First-principles data

Crystal & Space group & Case & Functional & Remark & Result \\
\hline
4H-CSi & P6$_{3}$mc & Ti-C pair ($\mathrm{Ti_{Si}}$–$\mathrm{C_{i}}$), 4H polytype, charge 0, Cs symmetry, local vibrational mode: the highest of 3, mainly a stretch of C-C & RPBE at r²SCAN's lattice & - & harmonic vibrational wavenumber 1512 1/cm \\
reaction C$_{3}$F$_{6}$(g) + e⁻ → CF$_{3}$CFCF⁻(g) + F(g) & - & parent molecule: hexafluoropropene & CCSD(T)//ωB97X-D3(BJ) & not checked against measurements & 0 K thermochemical limit for the reaction 2.61 eV \\
α-Al$_{2}$O$_{3}$ & - & Cl-vacancy pair ($\mathrm{Cl_{O}}$–$\mathrm{V_{O}}$), charge 0, spin 1/2, about C1 symmetry & r²SCAN on HSE06 geometries & - & net spin magnetization summed over all Al sites 0.71 electrons; net spin magnetization summed over all Cl sites 0.02 electrons; net spin magnetization summed over all O sites 0.27 electrons \\
diamond cubic Si & - & substitutional Tc impurity, charge 0, spin 1/2, about D2d symmetry, nucleus: Si with 4 Si at 2.35 to 2.36 Å, 3.87 Å from the atom with the most spin, mean of 8 alike & r²SCAN on HSE06 geometries & the isotropic part lacks core polarization & A$_{iso}$(²⁹Si) -2.06 MHz; ²⁹Si anisotropic hyperfine parameter b (with A∥ = a + 2b) -0.84 MHz \\
gas-phase reaction SnMe(NMe2)3 + NH3 → SnMe(NH2)(NMe2)2 + HNMe2 & - & - & transition-state theory on ωB97M(2)//PBE0-D3(BJ) & not checked against measurements; the barrier from the reactants' complex may be much higher & log10 of the pseudo-first-order rate constant in s⁻¹ at 100 Pa of co-reactant and 200 °C -3.7; log10 of the pseudo-first-order rate constant in s⁻¹ at 100 Pa of co-reactant and 300 °C -2.7; log10 of the pseudo-first-order rate constant in s⁻¹ at 100 Pa of co-reactant and 400 °C -1.9 \\
gas-phase dissociative electron attachment e⁻ + CH2tBu → Me2C=CH2 + CH3⁻ & - & parent molecule: neopentyl radical & ωB97M-V//ωB97X-D3(BJ) & not checked against measurements & 0 K thermochemical limit for the reaction 0.78 eV \\
clean amorphous InGaZnO$_{4}$ surface & - & O atom (in CHO2; bonded to C, and to Zn of the surface) of reacted HCOOH (split into CHO2 (on In and Zn) and H (on O)), coverage 0.86 per nm² & r²SCAN on r²SCAN+rVV10 geometries & one small patch, and a learned potential made the glass; other products may be lower & O Bader charge (ground state) -1.25 e; Bader charge of O with the core hole (hole charge included) -0.72 e; Bader electrons gained by the adsorbate upon core-hole creation (overestimates the charge transfer) 0.21 \\
single V atom on free-standing monolayer 1H-WSe$_{2}$ with a single W vacancy & - & where it lands from above, in a periodic sheet of 80 atoms & r²SCAN+rVV10 & - & top filled electronic level, measured from the vacuum level on the side where the atom sits -4.76 eV; lowest unoccupied eigenvalue aligned to the electrostatic vacuum potential on the atom's side -4.45 eV \\
gas-phase oxidative addition Ir(C2H4)(acac) + HCl → IrH(C2H4)(acac)Cl & - & acac: acetylacetonate & ωB97M-V//ωB97X-D3(BJ) & this method missed its lab check on transition metals' reaction enthalpies & 298 K reaction enthalpy -196.3 kJ mol⁻¹; free enthalpy of reaction Δ$_{r}$G at 100 °C and 1 bar -141.1 kJ mol⁻¹; free enthalpy of reaction Δ$_{r}$G at 200 °C and 1 bar -126.2 kJ mol⁻¹; free enthalpy of reaction Δ$_{r}$G at 300 °C and 1 bar -111.3 kJ mol⁻¹; free enthalpy of reaction Δ$_{r}$G at 400 °C and 1 bar -96.6 kJ mol⁻¹ \\
adsorbate-free CoSi$_{2}$(111) cut to expose an intact Si-Co-Si sandwich layer & - & surface Si atom (bonded to H, 3 Co and 2 Si; level with the adsorbate-free surface's top heavy atom) beside reacted trisilylamine (split into H7NSi3 (on Co and Si), H (on Co) and H (on Co and Si)), coverage 0.91 per nm² & r²SCAN on r²SCAN+rVV10 geometries & other products may be lower & Si Bader charge (ground state) 0.89 e; Bader charge of Si with the core hole (hole charge included) -0.19 e \\
the transition state of the gas-phase reaction Ru(EtCp)(dmpd) + Si(OH)(NH2)3 → Ru(OSi(NH2)3)(EtCp) + Hdmpd & - & singlet path; second reactant: a molecular model of a silanol on nitride; surface modeled: silicon nitride; Hdmpd: 2,4-dimethyl-1,3-pentadiene, dmpd: 2,4-dimethylpentadienyl & ωB97X-D3(BJ) & - & imaginary frequency ν‡ (absolute value) 1399 1/cm; Hirshfeld charge of the first reactant fragment 0.13 e \\
reaction Mo((CH3)3CN)2(N(CH3)2)2* → Mo((CH3)3CN)2(CH3NCH2)(N(CH3)2)* + H* on Mo(110) precovered with 9.1 O per nm² & - & 1.75 nm² cell & r²SCAN+rVV10//rev-vdW-DF2 & the same calculation in rev-vdW-DF2 missed its lab check on clean surfaces' barriers; the barrier may be too high, as the path starts above the reactants' lowest state; the layer rearranges into a higher form than its reference, and a lower one may exist & TS energy vs. gas-phase reactant -2.92 eV; change in apparent activation energy relative to the clean surface, both measured from the gas phase 1.90 eV \\
hydrogen interstitial defect in amorphous In-Ga-Zn oxide of metal composition In:Ga:Zn = 1:1:2 & - & charge +1, as a hydroxyl whose O is bonded to Zn at 1.90 Å, Zn at 2.06 Å, In at 2.32 Å, with the next O 1.65 Å from H & r2SCAN meta-GGA & a learned potential made the glass; this method's wavenumbers just missed their lab check & harmonic vibrational frequency of the O-H stretch 2891 1/cm; d(O–H) 1.008 Å; Bader charge of H 0.64 e \\
clean W(110) & - & surface W atom (bonded to 10 W, and to S of the adsorbate; level with the adsorbate-free surface's top heavy atom; one of 2 alike) beside reacted BuSH (split into C4H9S (on W) and H (on W)), coverage 0.88 per nm² & r²SCAN+rVV10 & other products may be lower & length of the shortest tungsten–tungsten bond 2.71 Å; maximum bond distance r$_{max}$(W–W) 3.24 Å; W–S bond length to the adsorbate 2.41 Å \\
Al$_{0.67}$Sc$_{0.33}$N:Ga (16.7 cat%), layered hexagonal structure with the layers fixed flat & - & clamped to the wurtzite phase's (0001) plane at +3% biaxial strain, one quasi-random Al24Sc16Ga8N48 cell & HSE06 on r²SCAN+rVV10 geometries & not checked against measurements & total energy difference with respect to the wurtzite-phase film 108.7 meV per formula unit \\
amorphous Ga-Zn-O with Ga:Zn = 5:1 & - & Zn atom (bonded to 4 O; 3.69 Å from the defect) at interstitial H (charge -1; as H on metal; nearest metals Ga at 1.6 Å, Ga at 2.5 Å, Ga at 2.8 Å, Ga at 3.0 Å and Ga at 3.3 Å) & r2SCAN meta-GGA & not checked against measurements; a learned potential made the glass; usually not the lowest form at this charge; without the cell's charged background, about 0.2 eV higher per unit of positive charge; with the core hole its sign may differ & Zn 1s binding energy shift without final-state effects, relative to the Zn average in the defect-free film -0.27 eV; change in the atom's initial-state Zn 1s binding energy on introducing the defect -0.20 eV \\
gaseous CrBr⁺ & - & quintet, cation of: chromium monobromide & ωB97X-D3(BJ) & - & net Hirshfeld charge on the Cr atom 1.07 e; net Hirshfeld charge on the Br atom -0.07 e; Hirshfeld spin population ρ$_{spin}$(Cr) 3.95; Hirshfeld spin population ρ$_{spin}$(Br) 0.05 \\
amorphous In-Ga-Zn oxide (In:Ga:Zn = 2:2:1) & - & O atom (bonded to 3 In and 1 Zn; 3.22 Å from the defect) at interstitial H (charge -1; as a hydroxyl; nearest metals Ga at 2.7 Å, In at 2.7 Å, In at 2.8 Å, In at 2.9 Å and In at 3.1 Å) & LAK on r²SCAN geometries & such values missed their lab check; a learned potential made the glass; metals trap two of the electrons, and in HSE06 such forms are almost never as stable as charge +1 & oxygen-17 quadrupolar coupling C_Q -1.59 MHz \\
gas-phase reaction ZnF2 + NH3 → ZnF(NH2) + HF & - & - & PBE0-D3(BJ) & - & modulus of the imaginary harmonic frequency of the transition structure 291 1/cm; N-H distance of the breaking bond at the TS 1.377 Å; Zn-F distance of the breaking bond at the TS 2.214 Å; F-H distance of the forming bond at the TS 1.079 Å; Zn-N distance of the forming bond at the TS 1.880 Å \\
the reaction SiCl2N(C(CH3)(NCH3))(CH3)* → Me-amd* + SiCl2* on Co/Si-terminated CoSi(100) & - & Me-amd: N,N'-dimethylacetamidinate & harmonic transition-state theory on optB88-vdW//rev-vdW-DF2 & the same calculation in rev-vdW-DF2 missed its lab check on barriers & log10 of the forward rate constant in s⁻¹ at 200 °C 7.3; log10 of the forward rate constant in s⁻¹ at 300 °C 8.3; log10 of the forward rate constant in s⁻¹ at 400 °C 9.0; log10 of the reverse rate constant in s⁻¹ at 300 °C, per site at unit coverages 9.6 \\
zinc-blende GeSi & - & interstitial C, an ordered alloy, charge -1, spin 1/2, about Cs symmetry, nucleus: Si with 4 Ge at 2.40 to 2.49 Å, 5.86 Å from the atom with the most spin & PBEsol on HSE06 geometries & the isotropic part lacks core polarization & A$_{iso}$(²⁹Si) -67.6 MHz; ²⁹Si anisotropic hyperfine parameter b (with A∥ = a + 2b) -4.45 MHz \\
transition state of the gas-phase abstraction Co(tmeda)Cl2 + SiH3 → Co(tmeda)Cl + SiH3Cl & - & triplet path; tmeda: tetramethylethylenediamine & ωB97X-D3(BJ) & - & interatomic distance R(Co-Cl) of the cleaving bond 2.35 Å; Co–Cl Mayer BO (bond being broken) 0.45; length of the developing silicon–chlorine bond 2.25 Å; Mayer bond order (MBO) of the Si–Cl bond being formed 0.70 \\
the aqueous reaction H2O + In(OH)2(AsH2)(H2O) → AsH3 + In(OH)3(H2O) & - & undissociated molecules at 1 mol/L in pure water, no explicit solvent & ωB97M-V/SMD//B3LYP-D4 & checked against only a few measurements & reaction Gibbs energy Δ$_{r}$G at 25 °C 39.3 kJ mol⁻¹; electronic reaction energy ΔE 62.0 kJ mol⁻¹ \\
an O vacancy in amorphous In-Zn oxide (In:Zn = 2:1) & - & mean over 7 sites with 3 In + 1 Zn around the O site, Fermi level at the conduction band minimum, against ½O2 & HSE06 hybrid DFT & a learned potential made the glass; not checked against measurements; some of its traps are shallow in r2SCAN, and may ionise in a larger cell & E$_{f}$ (q = 0) 3.32 eV \\